DFT results

Pt2In (space group P-1) / SevenNet-0 (machine-learned potential) / maximum zone-centre vibrational frequency of the computational cell 158.9 cm^-1
Ga3 In1 Se2 Te2 (space group R3m, No. 160), +1% biaxial strain parallel to (0001) / HSE06+D3(BJ) / min. optical phonon freq. at Γ (imag. as negative) 24.19 cm^-1
L12-ordered CoPt<sub>3</sub> / HSE12s (remark: without LO-TO splitting) / highest-frequency Γ mode without LO–TO splitting 204 cm^-1
As1 C2 Si1 Ta4 (space group P-6m2, No. 187) / rev-vdW-DF2 / electronic density of states near the Fermi level (within about 0.2 eV) 0.271 states/eV per atom
Ta7Al (space group Cmmm) / GGA-PBEsol (remark: without LO-TO splitting) / highest-frequency Γ mode without LO–TO splitting 307 cm^-1
In1 O4 W1 (space group C2/m, No. 12) / r²SCAN / maximum zone-centre vibrational frequency of the computational cell 835.7 cm^-1
Ge1 O1 S1 (space group Cm, No. 8) / DFT-LDA / mean atomic volume 14.8 Å^3/atom
Be1 Ca1 N4 Si2 (space group I-4, No. 82) / r²SCAN / min. optical phonon freq. at Γ (imag. as negative) 166.1 cm^-1 / average high-frequency dielectric constant 4.737 / static refractive index n(0) averaged over directions 2.176 / double refraction (n<sub>e</sub> − n<sub>o</sub>) -0.016